Simulation summary

bare hexagonal La2O3(0001) surface, Cl atom (bonded to 3 La of the surface) of reacted SiMe3Cl (split into C3H9Si (on O) and Cl (on La)), coverage 0.83 per nm² by r2SCAN on r2SCAN+rVV10 geometries (remark: other products may be lower; a little less sure, as it converged slowly) → Cl Bader charge (core-hole state, incl. hole charge) 0.01 e, increase in the adsorbate's Bader electron population with the core hole (an overestimate of the charge transfer) 0.19
Si(100)-(2×1), with one OH and one H on each dimer, and every OH on the same side of the row, surface Si atom (bonded to H and 2 Si, and to C of the adsorbate; 1.4 Å below the adsorbate-free surface's top heavy atom) beside reacted C2H2 (inserted into a surface Si-Si bond), coverage 0.85 per nm² by r2SCAN on r2SCAN+rVV10 geometries (remark: the surface is metastable, as it has a lower form; other products may be lower) → Bader effective charge of silicon in the ground state 1.34 e, Si Bader charge (core-hole state, incl. hole charge) 0.13 e
NH3 adsorbed on the MeCp-precovered Ru(0001) surface (1.9 MeCp/nm²), 1.59 nm² cell by optB88-vdW//rev-vdW-DF2 (remark: the same calculation in rev-vdW-DF2 missed its lab check on clean surfaces; the clean surface's cell may differ in width) → coverage-induced change in adsorption energy from the clean surface (positive if weaker) 0.32 eV
Ge(100)-(2×1), with one OH and one H on each dimer, and every OH on the same side of the row, etch step (*Ge)2(*GeH)Ge(OH) + HF(g) → (*Ge)2GeF(OH) + *GeH2 (HF breaking the Ge-Ge dimer bond), at the Ge that starts bonded to O at 1.80, Ge at 2.44, Ge at 2.45 and Ge at 2.51 Å, whose 2.51 Å bond breaks, 1.28 nm² cell by transition-state theory on r2SCAN+rVV10 (remark: this method missed its lab check on barriers) → decadic logarithm of the barrier-crossing frequency per vacant site in s⁻¹ from the gas at 1 Torr and 250 °C -5.5, decadic logarithm of the barrier-crossing frequency per vacant site in s⁻¹ from the gas at 1 Torr and 600 °C -1.9, log10(k/s⁻¹) for barrier crossing from the adsorbed state at 25 °C -15.0, log10(k/s⁻¹) for barrier crossing from the adsorbed state at 250 °C -2.7, log10(k/s⁻¹) for barrier crossing from the adsorbed state at 600 °C 3.9
an extra Ir atom in amorphous SiBCN with 8% H, charge -1, Fermi level at mid-gap, mean over cells' lowest sites by r²SCAN (remark: not checked against measurements; the glass is a bond-switching model; the guest binds to a flaw of the glass in some cells; the glass settled further in some cells) → formation energy in the Ir-rich limit (bulk Ir reference) -0.19 eV, solution energy referenced to the isolated Ir atom -7.29 eV
all-amorphous HfO2-on-InGa3Zn2O8 stack, O vacancy with added N (charge +4; spin moment 1 μB; at the interface; nearest its centre are N at 0.0 Å, O at 1.3 Å and O at 1.4 Å) in a stack by PBEsol on HSE06 geometries (remark: atoms' shifts narrowly missed their lab check; one small model of the interface; includes a wider rearrangement of the stack; atoms move off their sites) → defect-induced initial-state O 1s binding-energy shift for one atom 3.0 Å from the defect center (higher-valued of 2 site types at that distance) 0.33 eV, change in initial-state Hf 4f binding energy caused by the defect at one atom 3.4 Å from its centre -0.04 eV, change in initial-state O 1s binding energy caused by the defect at one atom 3.6 Å from its centre 0.49 eV, change in initial-state Ga 2p binding energy caused by the defect at one atom 3.7 Å from its centre 0.59 eV
normal Si-O bond in the near-interface region of SiO2 on the polar faces of GaN, 1.3 Å into the amorphous SiO2 from interface 1, the Ga face, (0001), of GaN against SiO2, total charge 0, reaction: Si-O + NH3 → Si-NH2 + H-O by HISS (remark: one path at one site in one model; the molecule starts bonded to another atom; not checked against measurements) → ΔE‡ (forward) 3.59 eV, ΔE = E_final − E_initial 0.36 eV
a shorted capacitor of wurtzite Al0.67Sc0.33N (0001) between Ti-ended TiN(111) electrodes, 8 cation planes thick, ordered alloy with zigzag chains of the rarer cation, rock-salt TiN strained to fit the film, single domain, with Al in place of the metal of the electrode's first plane at its top interface, polarized toward the top interface, planes counted from the interface that the polarization points away from by r2SCAN+rVV10 (remark: not checked against measurements; the electrode is strained by up to 5.6%) → Bader charge averaged over the cations in cation plane 7 2.23 e, Bader charge averaged over the cations in cation plane 8 2.05 e
alpha-Al2O3 (space group R-3c), interstitial Pt, charge +4 by r²SCAN (remark: such values missed their lab check; metastable, as the same atoms form a lower defect) → mean initial-state O 1s binding energy shift of 6 atoms at 2.0 Å from the defect centre, relative to the pristine crystal 3.57 eV, initial-state O 1s core-level shift ΔEB with respect to the perfect crystal for the atom at 3.3 Å from the defect centre 1.65 eV
Al(N(CH3)2)2 adsorbed on Al-terminated θ-CuAl2(001) precovered with 13.7 O per nm², 1.46 nm² cell by optB88-vdW//rev-vdW-DF2 (remark: the same calculation in rev-vdW-DF2 missed its lab check on clean surfaces; the surface itself rearranges; the layer rearranges into a lower form than its reference; may include a further rebuilding of the surface) → formation energy relative to Al(s), CH4(g), NH3(g) and H2(g) 0.09 eV, coverage-induced change in adsorption energy from the clean surface (positive if weaker) -1.03 eV
Mo3Al (space group Pm-3n), Ru migration by the vacancy mechanism, on Mo's site, paired with a vacancy of Mo by optB86b-vdW on r2SCAN geometries (remark: the same calculation in r2SCAN missed its lab check; an upper bound) → activation energy of diffusion at a fixed vacancy concentration 2.90 eV
amorphous InGaZnO_x (In/Ga/Zn molar ratio 3/2/1), In atom (bonded to 6 O; 3.69 Å from the defect) at an O vacancy (charge 0; the missing O was bonded to 2 In, 1 Ga and 1 Zn; nearest metals In at 1.7 Å, Ga at 1.8 Å, Zn at 2.2 Å, In at 2.4 Å and In at 3.4 Å) by HSE06 on r2SCAN geometries (remark: such values missed their lab check, which had only other elements; a learned potential made the glass) → ¹¹⁵In C_Q 278 MHz
amorphous Si40O70 cell representing SiOₓ at x = 1.75, reaction Si-Si + HBr → Si-Br + H-Si of one molecule with one Si-Si bond, at one 2.32 Å bond picked as typical, with the attacked Si bonded to 3 O and 1 Si, and the leaving Si to 2 O and 2 Si at angles of 106°, 106° and 117° to the bond by r2SCAN+rVV10 (remark: this method missed its lab check on reaction energies; the glass is a bond-switching model; other bonds change too) → ΔE_rxn (vs. free molecule + empty glass, negative = favourable) 2.07 eV
HfO2/Si(001) stack, added B atom (bonded to 1 O at 1.36 Å and 2 Si at 2.08 Å; 0.9 Å into the Si from the interface) at a Si dangling bond (backed by two Si and one O) with B in place of the Si (charge 0; 0.9 Å into the Si from the interface) in a stack by r2SCAN ΔSCF on HSE06 geometries (remark: atoms' shifts narrowly missed their lab check; one small model of the interface) → B 1s peak position in binding energy (zero at the Si VBM, one-point experimental calibration) 189.84 eV
amorphous indium gallium oxide with an atomic In:Ga ratio of 1:5, O atom (bonded to 1 In and 2 Ga; 3.82 Å from the defect) at an O vacancy holding one H (charge -1; as H on metal; the missing O was bonded to 1 In and 2 Ga; nearest metals Ga at 1.3 Å, Ga at 1.8 Å, In at 2.4 Å, Ga at 3.1 Å and Ga at 3.6 Å) by r²SCAN (remark: not checked against measurements; a learned potential made the glass; the structure isn't a minimum in HSE06; it may ionize in a larger cell; metals trap two of the electrons, and in HSE06 such forms are almost never as stable as charge +1; without the cell's charged background, about 0.2 eV higher per unit of positive charge; with the core hole its sign may differ) → initial-state O 1s core-level binding energy shift relative to the O average in the defect-free film -0.10 eV, initial-state ΔBE(O 1s) vs. the same atom without the defect -0.18 eV
zinc-blende GaAs, N substitutional on As adjacent to a Ga-on-As antisite defect, charge +1, spin 1/2, about C1 symmetry, nucleus: Ga with 3 Ga at 2.46 to 2.56 Å, part of the defect and with the most spin by DD-PBE0 on HSE06 geometries → site spin magnetisation (Voronoi-cell integration) 0.227 electrons